Calculations on a near-interface O vacancy with 2 N substituted for 2 O beside it, for amorphous HfO₂ on amorphous InGa₃Zn₂O₈ (0.7 Å into the amorphous InGa3Zn2O8 from interface 1) with DFT-HSE06 (remark: one site in one model; the defect moves or rebonds away from this site; this method missed its lab check) yield an isotropic 14N hyperfine parameter at the most spin-polarized atom in charge state +1 of 23.2 MHz. With harmonic transition-state theory on optB88-vdW//rev-vdW-DF2, we obtain for the dissociation of adsorbed SiBr₄ into adsorbed SiBr₃ and Br on Mo(321) (remark: the same calculation in rev-vdW-DF2 missed its lab check on barriers; it probably has a faster way to split; no saddle, as the path falls straight to the products; a reactant or product has no intact minimum) a lg(k_rev/s⁻¹) at 300 °C, site-normalised, unit coverages of 0.7.